DFT results

crystal  space group  case  method  remark  result
monoclinic ordered Al0.25In0.75P0.75Sb0.25  Pm, No. 6  +2.4% uniaxial strain along [100]  HSE06  -  volume 26.5 Å3/atom
SrPtGa3  I4mm  at 5 GPa  r2SCAN  without LO-TO splitting  highest phonon wavenumber at q = 0 (without LO–TO splitting) 222 cm-1